First-principles data

* W(110) (one adatom), added W atom (originally bonded to 4 W) carrying 4 CO, 1.77 nm² slab cell: r2SCAN+rVV10 (remark: a state may be metastable) q$_{Bader}$(W) 1.38 e, sum of the Bader charges of the ligands -4.20 e, outward relaxation of the W atom 0.25 Å, shortest surface bond of the W atom 2.61 Å, number of bonds still linking the W atom to the surface 4